* trigonal Zn2CaRb3F9 (P-3m1): r2SCAN E(VB) − E(VB−1) 0.00 eV
* orthorhombic In2Ba2O5 (Pmm2): r2SCAN E(VB) − E(VB−1) 0.59 eV
* monoclinic V3RbO8 (P2_1/m): r2SCAN E(VB) − E(VB−1) 0.00 eV
* hexagonal BeLiSb (P6_3mc): r2SCAN E(VB) − E(VB−1) 0.05 eV
* rhombohedral NiSr4O6 (R-3c): r²SCAN+U E(VB) − E(VB−1) 0.00 eV
* RbTlHgCl6 (P312): r²SCAN+rVV10 E(VB) − E(VB−1) 0.00 eV
* tetragonal Ga2CuLiTe4 (I-4): r²SCAN+rVV10 E(VB) − E(VB−1) 0.02 eV
* orthorhombic Na2LuMoO8P (Ibca): r2SCAN E(VB) − E(VB−1) 0.00 eV
* orthorhombic ordered Cs0.5Li0.5LaSe2 (Cmcm): r²SCAN+rVV10 E(VB) − E(VB−1) 0.00 eV
* NaLiYCl5 (C2/c): r²SCAN+rVV10 E(VB) − E(VB−1) 0.00 eV
* triclinic Ga2ZnTe2S2 (P1): r²SCAN+rVV10 E(VB) − E(VB−1) 0.25 eV
* Na2GePoO6 (P-31c): r2SCAN E(VB) − E(VB−1) 0.00 eV
* orthorhombic Cu2AgPS4 (Pmn2_1): r2SCAN E(VB) − E(VB−1) 0.25 eV
* triclinic SiO2 (P1): r2SCAN E(VB) − E(VB−1) 0.01 eV
* Sr3CdO4 (Cmmm): r2SCAN E(VB) − E(VB−1) 0.00 eV
* orthorhombic Bi3NF6 (Pbcm): r2SCAN E(VB) − E(VB−1) 0.00 eV
* Li2O2 (P-6m2): r2SCAN E(VB) − E(VB−1) 0.00 eV
* tetragonal LiPN2 (I-42d): r2SCAN E(VB) − E(VB−1) 0.39 eV
* orthorhombic SbNS2Cl6 (Immm): r²SCAN+rVV10 E(VB) − E(VB−1) 0.07 eV
* trigonal CdRbSbBr6 (P312): r²SCAN+rVV10 E(VB) − E(VB−1) 0.72 eV
* monoclinic GaNaAs (C2/m): r2SCAN E(VB) − E(VB−1) 0.61 eV
* LaCu3Se3 (R-3): r2SCAN E(VB) − E(VB−1) 0.00 eV
* cubic LaNaFr2Cl6 (Fm-3m): r²SCAN+rVV10 E(VB) − E(VB−1) 0.00 eV
* monoclinic Sn3Ca2O8 (C2/m): r2SCAN E(VB) − E(VB−1) 0.00 eV